Calculated properties

Q: What does HSE06@PBE give for a trigonal ordered In0.5Ga0.25Al0.25N(11-20) slab (P3m1) (film 8.4 angstroms in thickness)?
A: The theoretical band gap is 1.77 eV.